First-principles data

At the MS1 level, Sc4SSeTe4 in Cm shows a calculated band gap of 0.9 eV.

According to r²SCANh, CdMgS4Zn2 in I-42m ((001) in-plane biaxial strain of +2.25%) has a calculated band gap of 3.1 eV.

At the PBEsol+DMFT level, Al4CoCu3 in P4/mmm shows a calculated band gap of 0.0 eV.

According to PBEsol, B4CoFe2Ni in Pm (atomic ordering with Amm2 symmetry) (remark: doubtful: it relaxed to a cell whose proportions differ from the given one's by over 8%) has a calculated band gap of 0.0 eV.